Calculated properties

Formula, Space group, Case, Method, Remark, Result
YHBrI, P63mc, at 1 GPa, DFT-LDA, -, lowest ω_opt(Γ) (< 0 if imaginary) 27.07 1/cm
GaS, "R-3m, No. 166", +1.5% shear strain between [11-20] and [0001], HSE06+D3, -, lowest ω_opt(Γ) (< 0 if imaginary) 74.87 1/cm
MgAl2Se4, "I422, No. 97", -, rVV10, doubtful: it includes the strain energy of another functional's geometry, formation energy from the elements -0.83 eV/atom
SrCuBiF, "P4/nmm, No. 129", -, HSEsol, -, calculated bandgap energy 0.00 eV
Ba2PtSe, "R-3m, No. 166", -, PBEsol on HSE06 bands+SOC, -, "300 K electron mobility averaged over x, y and z 71.65 cm²/Vs; ab-plane electron mobility μ_e at T = 300 K 70.69 cm²/Vs; μ_e along c at 300 K 73.57 cm²/Vs; directionally averaged hole mobility at 300 K 43.03 cm²/Vs; hole drift mobility μ_p (⊥ c, T = 300 K) 32.81 cm²/Vs; μ_h,c (300 K) 63.46 cm²/Vs"
Ba2Zn2As2O, "I4/mmm, No. 139", -, DFT-LDA, -, density of states within about 0.2 eV of the Fermi energy 0.252 states/eV per atom
V5Pd, P4/mmm, on the lattice of Ti5Pd, GGA-PBEsol, without LO-TO splitting, ω_max(Γ) 254 1/cm
CaGe3S4, Pm, -1.2% biaxial strain in the (010) plane, HSE, -, calculated lowest direct band-gap energy E_dir 1.022 eV